First-principles data

Within optB88-vdW//rev-vdW-DF2, the reaction N2H4* → 2 NH2* on Rh(111) precovered with 11.9 F per nm² (1.01 nm² cell) (remark: not checked against measurements; the layer rearranges into a higher form than its reference, and a lower one may exist) is found to have a ΔE_rxn (species adsorbed separately) of 0.75 eV.

c-[CCHCHCH(O)CHCH]* + O* → c-[CCCHCH(O)CHCH]* + OH* on Ir(100) was studied in r²SCAN+rVV10//rev-vdW-DF2 (remark: not checked against measurements), where its ΔE_rxn (species adsorbed separately) equals -0.06 eV.